compound & space group & case & measured & functional & remark & result \\
\hline
Na3PtAg2Sn3 & P-62m, hexagonal & (10-10) slab & - & PET-MAD, on structures that it relaxed and DFT didn't & on (10−10), next to Ag and Sn & machine-learned force field (MLFF) energy of side-by-side H2 dissociation products at MLFF-optimized geometries 0.09 eV \\
CaTbGe3 & P21/m, monoclinic & - & - & DFT-r2SCAN & 4f moments left out & magnetic moment per atom 0.00 μ_B/atom \\
CH3NH3InGe2Cl6 & P1, triclinic & - & - & DFT-HSE06 & - & calculated minimum direct band gap 3.25 eV \\
Al2O3 (aluminum(III) oxide) & P-1, triclinic & (100) slab & Al2O3 (phase not stated): mean surface energy 0.905 J/m² (polycrystal) & DFT-r2SCAN & - & surface energy per unit area 1.82 J m-2 \\
NaTlBi2Ti2O8 & P21, monoclinic & - & - & r²SCAN+rVV10 & - & ρ_calc 7.31 g/cm3; energy above the convex hull of competing phases 46 meV atom⁻¹; cohesive energy per atom 5.14 eV atom⁻¹ \\
Li2Pt3As & R-3m & - & - & DFT-r2SCAN & - & bulk modulus B_0 134 GPa \\
Hf5H4S2 & I4/mmm, tetragonal & - & - & DFT-r2SCAN & - & bulk modulus B_0 117 GPa \\
CuPt-type PtAg & - & - & - & DFT-PBEsol & - & magnetic moment per atom 0.00 μ_B/atom \\
RbInMo8O16 & P-1, triclinic & - & - & DFT-r2SCAN & - & calculated bandgap 0.48 eV \\
PtAg3 & Pm-3m, cubic & (111) slab & - & DFT-r2SCAN & - & surface energy per unit area 1.08 J m-2 \\
Sr5CaFe4O12 & Amm2, orthorhombic & - & - & r²SCAN+U & - & average volume per atom 13.7 A^3/atom \\
Mg3Ni3Al2 & R-3m, rhombohedral & (02-21) slab, treated as non-magnetic & - & DFT-r2SCAN & - & surface energy per unit area 1.46 J m-2 \\
HgAl4 & Pmmn, orthorhombic & (001) slab & - & DFT-r2SCAN & - & work function φ 4.19 eV \\
Bi4Ti9O18 & Pmmm, orthorhombic & - & - & DFT-r2SCAN & - & ρ_calc 6.07 g/cm3; energy above the convex hull of competing phases 69 meV atom⁻¹; cohesive energy per atom 6.13 eV atom⁻¹; D(E_F) 0.16 per eV per atom \\
ScTiNb2C3N & P4/nmm, tetragonal & - & - & DFT-r2SCAN & - & formation energy from the elements -1.10 eV atom⁻¹ \\
Y6Hf5N9 & R3m, rhombohedral & - & - & DFT-r2SCAN & the magnetic order is undecided & maximum on-site magnetic moment 0.15 μ_B; saturation magnetisation μ_0M_s 0.00 T; magnitude of the spin polarization at the Fermi level 1 %; lowest energy among non-FM spin configurations, referenced to FM 2 meV per magnetic atom \\